Simulation summary

(010)-oriented Mg2Ag3In surface [Cmmm], thickness t = 13.9 Å
functional: PBEsol
mean density of states in a window of roughly ±0.2 eV centred on EF: 0.330 states/eV per atom

Ca2Rh6B [Fm-3m]
functional: LDA
mean density of states in a window of roughly ±0.2 eV centred on EF: 0.728 states/eV per atom

IrCu, (100) thin film, ~11 Å thick ({111} of the parent cubic lattice), outermost Cu replaced by Ag
functional: PBEsol
mean density of states in a window of roughly ±0.2 eV centred on EF: 1.222 states/eV per atom

AlB2-type scandium diboride [P6/mmm]
functional: vdW-DF3-opt2
mean density of states in a window of roughly ±0.2 eV centred on EF: 0.313 states/eV per atom
mean Fermi velocity ⟨vF⟩: 5.929 10⁵ m/s

MoAl, (100) thin film, thickness ~8 Å, Pt replacing the outermost Al atoms
functional: LDA
mean density of states in a window of roughly ±0.2 eV centred on EF: 0.556 states/eV per atom

(100)-oriented Hf2IrSi2 surface [P4/mbm], thickness t = 6.2 Å
functional: PBEsol
mean density of states in a window of roughly ±0.2 eV centred on EF: 0.624 states/eV per atom

(10-10)-oriented Zr6CuTe2 surface [P-62m], thickness t = 13.1 Å
functional: optB88-vdW
mean density of states in a window of roughly ±0.2 eV centred on EF: 1.204 states/eV per atom

(110)-oriented HfTa4Nb5 surface [P4/mmm], thickness t = 9.3 Å
functional: r²SCAN
remark: doubtful
mean density of states in a window of roughly ±0.2 eV centred on EF: 1.397 states/eV per atom

(10-11)-oriented Ag4In surface [R-3m], thickness t = 5.1 Å
functional: LDA
mean density of states in a window of roughly ±0.2 eV centred on EF: 0.320 states/eV per atom

VMo4Si3, (101) thin film, thickness: approx. 11 Å, indexing: ordered cell, substitution: W for outermost Mo
functional: vdW-DF-cx
mean density of states in a window of roughly ±0.2 eV centred on EF: 0.835 states/eV per atom

TiTa2Nb6 [C2/m]
functional: HSE06
mean density of states in a window of roughly ±0.2 eV centred on EF: 1.138 states/eV per atom

YNbAsO [P4/nmm], (100) surface, 5.9 Å film
functional: PBEsol
mean density of states in a window of roughly ±0.2 eV centred on EF: 0.735 states/eV per atom

BaCaZn [P4/nmm], (110) surface, 8.1 Å film
functional: PBEsol
mean density of states in a window of roughly ±0.2 eV centred on EF: 0.999 states/eV per atom

TaNbMoMn [F-43m], (110) surface, 8.8 Å film
functional: HSE06
mean density of states in a window of roughly ±0.2 eV centred on EF: 0.554 states/eV per atom

(100)-oriented Ge9C surface [Imm2], thickness t = 5.8 Å
functional: PBEsol
mean density of states in a window of roughly ±0.2 eV centred on EF: 0.347 states/eV per atom

BaZn2Bi2 [I4/mmm], (100) surface, 7.5 Å film
functional: PBEsol
remark: doubtful
mean density of states in a window of roughly ±0.2 eV centred on EF: 0.315 states/eV per atom